Hf5Zn3 (space group P4/mmm)
functional: PET-OMat-S (machine-learned potential)
volume: 19.3 Å³ per atom

rhombohedral NiCoHfSi3 (space group R3m)
functional: DFT (PBEsol)
volume: 14.4 Å³ per atom